First-principles data

Mo<sub>2</sub>CoNiSi<sub>2</sub> (space group R3m), (11-20) surface, film 7.7 angstroms in thickness by HSE06 => near-Fermi-level density of states (DOS, window half-width ≈ 0.2 eV) 0.561 states/eV per atom